DFT results

[MS2] tetragonal CrIr (P4/mmm, tetragonal), on the lattice of VIr: density of states within about 0.2 eV of the Fermi energy = 0.903 states/eV per atom, ⟨v_F⟩ = 4.861 10⁵ m/s, spin polarization near the Fermi level = 7.03 %, largest local magnetic moment (spin contribution) = 1.874 Bohr magnetons
[HSE12s] CuAuSn (I4/mmm), +3% biaxial strain in the (001) plane: atomic volume = 18.9 Å³ per atom
[SevenNet-0 (machine-learned potential)] rhombohedral Nb4W2RuCu (R-3m, rhombohedral): atomic volume = 16.5 Å³ per atom
[r2SCAN] Cu2ZnSnS4 (I-4): lattice parameter a = 5.413 Å, lattice constant c = 10.82 Å, theoretical density = 4.604 g/cm3, mean nearest-neighbour distance = 2.322 Å; vs measured: a = 5.455, c = 10.85 Å, density = 4.49 g/cm³ (tetragonal, directly measured density)
[HSE06+D3] trigonal Pt5S8Se2 (P-3m1, trigonal), at 1.5 GPa: calculated minimum direct band gap = 1.321 eV
[r²SCAN+SOC] CuIn2BiSe2 (I-4m2): atomic volume = 28.9 Å³ per atom
[HSE06] orthorhombic K2CdSiTe4 (Fmm2, orthorhombic), +2.25% biaxial strain in the (010) plane, other dimensions held (remark: doubtful): CBM effective mass = 0.67 m_e
[PBEsol+DMFT] 3R-niobium disulfide: largest long-lived d-shell local moment in the paramagnetic state = 0.254 Bohr magnetons, max. instantaneous d moment = 1.690 Bohr magnetons, ratio of the quasiparticle effective mass to the band mass = 1.179
[r2SCAN] NiAg2Cu3Sn6 (P3m1): atomic volume = 19.7 Å³ per atom
[PBEsol] tetragonal FeCo2Cd (P4/mmm, tetragonal): atomic volume = 12.7 Å³ per atom
[PBEsol] tetragonal AgCd2AlSe4 (I-42m, tetragonal): calculated minimum direct band gap = 0.715 eV
[PBEsol] orthorhombic Ba3CdO4 (Cmmm, orthorhombic): atomic volume = 18.9 Å³ per atom